Task: estimate the DFT (r2SCAN) result for TlNbO4 [P2/c].
Answer: crystal density 7.80 g/cm³, ΔE vs. competing phases -28 meV/atom and cohesive energy 5.35 eV/atom

Q: What does r2SCAN+rVV10 give for Pb2HgCl6 [P-62m]?
A: The crystal density is 6.50 g/cm³ and the cohesive energy is 2.83 eV/atom.

Q: What does DFT (PBE) give for NaCl-type LuS?
A: The crystal density is 8.81 g/cm³, the ΔE vs. competing phases is -99 meV/atom, the cohesive energy is 5.43 eV/atom and the electronic DOS g(E_F) is 0.43 per eV per atom.

In experiments on UOS (P4/nmm), the density is 9.6 g/cm³ (X-ray).
Task: estimate the r2SCAN+rVV10 result for UOS [P4/nmm, tetragonal].
Answer: crystal density 9.61 g/cm³

Q: What does DFT (PBE) give for Sr3H2Br4 [P21/m, monoclinic] (ISPIN = 1)?
A: The crystal density is 4.04 g/cm³ and the cohesive energy is 3.29 eV/atom.

Task: estimate the r2SCAN+rVV10 result for Th2ZrTe7 (thorium zirconium telluride) [P21/m, monoclinic] (ISPIN = 1).
Answer: crystal density 7.64 g/cm³, cohesive energy 4.72 eV/atom and electronic DOS g(E_F) 0.22 per eV per atom

Q: What does r2SCAN+rVV10 give for GaAsO3 [P21, monoclinic]?
A: The crystal density is 4.80 g/cm³, the ΔE vs. competing phases is 60 meV/atom and the cohesive energy is 4.59 eV/atom.

Task: estimate the DFT (r2SCAN) result for Li5N2 [I41/amd].
Answer: crystal density 1.34 g/cm³, ΔE vs. competing phases 198 meV/atom, cohesive energy 2.73 eV/atom and electronic DOS g(E_F) 0.29 per eV per atom

Q: What does r2SCAN+U give for Y2Mn7O10 (yttrium manganese oxide) [Pm, monoclinic]?
A: The crystal density is 4.61 g/cm³ and the ΔE vs. competing phases is 87 meV/atom.

Q: What does DFT (r2SCAN) give for CuCdO2 (copper cadmium oxide) [I4/mcm, tetragonal]?
A: The crystal density is 7.29 g/cm³ and the cohesive energy is 3.59 eV/atom.

Q: What does DFT (PBE) give for double perovskite Ca2CrOsO6?
A: The crystal density is 6.14 g/cm³, the ΔE vs. competing phases is 77 meV/atom and the cohesive energy is 5.64 eV/atom.

Task: estimate the DFT (r2SCAN) result for LuSn2NbO6 (lutetium tin niobium oxide) [I4/m, tetragonal].
Answer: crystal density 7.28 g/cm³ and cohesive energy 5.77 eV/atom